Computed values

Calculations on the neutral Ge$_\text{i}$ defect in Al2 Ga2 Ge1 O8 in C2/m, monoclinic (26-atom cell) with r2SCAN yield a maximum host-atom displacement of 1.868 Å.